DFT results

amorphous AlSmO3 on Si was studied in r²SCAN with hybrid band edges (remark: a learned potential made the glass; this method failed its lab check; 4f levels left out), where its CBO (insulator − the semiconductor) equals 2.06 eV and its VBO (semiconductor − the insulator) equals 3.05 eV.
Within r²SCAN, largely disordered CuHf on amorphous Al2O3 with 7 O/nm² between them (remark: a learned potential made the glass) is found to have a Φ<sub>m</sub> of the separated electrode of 4.205 eV.